Within EV93, a Mg-on-Ti substitution (MgTi) (site 2 of 3) in tetragonal Cu₃Ti₅ (P4/mmm) (1 of 20 replaced) is found to have an electronic density of states near the Fermi level (within about 0.4 eV) of 1.009 states/eV per atom.

Within r²SCAN, neutral S on the Se site (SSe) (3-fold site) in a sheet of Sb₆S₄Se₂Te₃ (calculated in a cell of 30 atoms) (remark: doubtful) is found to have an ionization potential (IP) of 5.12 eV.

Cl substituting for O (next to 3 Lu) in La2LuScO6 (P-6m2) (1 in 24) was studied in DD-r2SCANH (remark: doubtful: the cell, or its vacuum, may be too small for this result), where its calculated maximum gap around the Fermi energy equals 2.833 eV and its calculated HOMO-LUMO gap equals 2.833 eV.

Within HSE, a (11-20)-oriented surface of hexagonal CuAgSr (P-6m2) (11.2 Å thin film) is found to have an electronic density of states near the Fermi level (within about 0.2 eV) of 0.359 states/eV per atom.

A Sn-on-Bi substitution (SnBi) in rhombohedral Al₂BiLaO₆ (R32) (1 of 4 replaced) was studied in r²SCAN, where its unit-cell parameter a equals 5.355 Å, its c-axis lattice parameter equals 13.04 Å, its average of the 3 shortest interatomic distances from the doping site equals 2.292 Å and its per-atom volume change ΔV/V_0 equals -0.241 %.

Within HSE, neutral Zn on the In site (ZnIn) in tetragonal In₂ZnY (P4/mmm) (calculated in a cell of 32 atoms) is found to have an electronic density of states near the Fermi level (within about 0.4 eV) of 0.323 states/eV per atom.

Within HSE, a (110)-oriented surface of monoclinic Ga₃AuRh (C2/m) (13.1 Å thin film) is found to have an electronic density of states near the Fermi level (within about 0.2 eV) of 0.268 states/eV per atom.

Sr3HfGe2O9 (P-3m1) was studied in MS-B86bl, where its calculated maximum gap around the Fermi energy equals 2.797 eV and its calculated HOMO-LUMO gap equals 2.797 eV.